Ti2W (space group I4/mmm); DFT (r2SCAN); resistivity–mean free path product along the worst axis: 15.0 ×10⁻¹⁶ Ω m²; spin polarization of the current: 25 %
Am5YN6 (space group C2/m, No. 12); DFT (r2SCAN); resistivity–mean free path product along the worst axis: 26.1 ×10⁻¹⁶ Ω m²; spin polarization of the current: 100 %
In2MgLa2 (space group C2/m, No. 12); DFT (r2SCAN); resistivity–mean free path product along the worst axis: 49.5 ×10⁻¹⁶ Ω m²; spin polarization of the current: 7 %
Mg5BaGe2 (space group Immm, No. 71); DFT (r2SCAN); resistivity–mean free path product along the worst axis: 80.8 ×10⁻¹⁶ Ω m²
Cu3NiLa3 (space group C2/m, No. 12); DFT (r2SCAN); resistivity–mean free path product along the worst axis: 40.2 ×10⁻¹⁶ Ω m²
Ni7MnAs2 (space group I4/mmm, No. 139); DFT (r2SCAN); resistivity–mean free path product along the worst axis: 23.6 ×10⁻¹⁶ Ω m²
ZnAu4Cu4 (space group I4/mmm, No. 139); DFT (r2SCAN); resistivity–mean free path product along the worst axis: 11.0 ×10⁻¹⁶ Ω m²
Ni3PdSe8 (space group C2/m); r2SCAN+rVV10; resistivity–mean free path product along the worst axis: 30.9 ×10⁻¹⁶ Ω m²
Ir2TaScLa (space group I-4m2, No. 119); DFT (r2SCAN); resistivity–mean free path product along the worst axis: 25.3 ×10⁻¹⁶ Ω m²
La3Pd4Zn2 (space group C2/m); DFT (r2SCAN); resistivity–mean free path product along the worst axis: 24.8 ×10⁻¹⁶ Ω m²
Bi3Rh4La2Sb (space group P-4m2, No. 115); DFT (r2SCAN); resistivity–mean free path product along the worst axis: 34.0 ×10⁻¹⁶ Ω m²; spin polarization of the current: 20 %
InAu4Mg2Ca (space group R-3m, No. 166); DFT (r2SCAN); resistivity–mean free path product along the worst axis: 13.6 ×10⁻¹⁶ Ω m²
Pd8AsTe2 (space group C2/m, No. 12); DFT (r2SCAN); resistivity–mean free path product along the worst axis: 38.4 ×10⁻¹⁶ Ω m²
CoDyC2 (space group Amm2, No. 38); DFT (r2SCAN); resistivity–mean free path product along the worst axis: 34.8 ×10⁻¹⁶ Ω m²
Rh4Sc5Si6 (space group Immm, No. 71); DFT (r2SCAN); resistivity–mean free path product along the worst axis: 60.2 ×10⁻¹⁶ Ω m²
AuPt2Pd4 (space group C2/m, No. 12); DFT (r2SCAN); resistivity–mean free path product along the worst axis: 10.4 ×10⁻¹⁶ Ω m²; spin polarization of the current: 12 %
SnAg7Te6 (space group R3, No. 146); r2SCAN+rVV10; resistivity–mean free path product along the worst axis: 52.7 ×10⁻¹⁶ Ω m²
Sn2Ni4LaCa (space group P-6m2, No. 187); DFT (r2SCAN); resistivity–mean free path product along the worst axis: 28.2 ×10⁻¹⁶ Ω m²
Ga3Ni12Fe (space group P4/mmm, No. 123); DFT (r2SCAN); resistivity–mean free path product along the worst axis: 19.8 ×10⁻¹⁶ Ω m²; spin polarization of the current: 39 %
Ti2VAl (space group Cmcm); DFT (r2SCAN); resistivity–mean free path product along the worst axis: 32.6 ×10⁻¹⁶ Ω m²; spin polarization of the current: -25 %
Al2Ba2Ge3 (space group C2/m, No. 12); DFT (r2SCAN); resistivity–mean free path product along the worst axis: 112 ×10⁻¹⁶ Ω m²
PtRh5Ti2 (space group Pbam, No. 55); DFT (r2SCAN); resistivity–mean free path product along the worst axis: 10.3 ×10⁻¹⁶ Ω m²
Ga3Hf5B (space group P63/mcm, No. 193); DFT (r2SCAN); resistivity–mean free path product along the worst axis: 50.3 ×10⁻¹⁶ Ω m²
shandite-type Ni3Sn2S2 (space group R-3m); DFT (r2SCAN); resistivity–mean free path product along the worst axis: 34.6 ×10⁻¹⁶ Ω m²
Pd7Sr3B2 (space group R-3m, No. 166); DFT (r2SCAN); resistivity–mean free path product along the worst axis: 48.2 ×10⁻¹⁶ Ω m²
La4Sn5Si2 (space group P2/m); DFT (r2SCAN); resistivity–mean free path product along the worst axis: 48.0 ×10⁻¹⁶ Ω m²
LaRh2GaSi (space group P4/nmm); DFT (r2SCAN); resistivity–mean free path product along the worst axis: 26.7 ×10⁻¹⁶ Ω m²
Pd9V2Ti (space group P4/mmm, No. 123); DFT (r2SCAN); resistivity–mean free path product along the worst axis: 52.3 ×10⁻¹⁶ Ω m²
AgPdNi (space group P4/nmm, No. 129); DFT (r2SCAN); resistivity–mean free path product along the worst axis: 12.6 ×10⁻¹⁶ Ω m²; spin polarization of the current: 35 %
Hf5C4O (space group C2/m); DFT (r2SCAN); resistivity–mean free path product along the worst axis: 19.7 ×10⁻¹⁶ Ω m²
SrPtAu11 (space group C2/m); DFT (r2SCAN); resistivity–mean free path product along the worst axis: 26.2 ×10⁻¹⁶ Ω m²
Ir2RhO6 (space group P321, No. 150); DFT (r2SCAN); resistivity–mean free path product along the worst axis: 53.4 ×10⁻¹⁶ Ω m²; spin polarization of the current: 5 %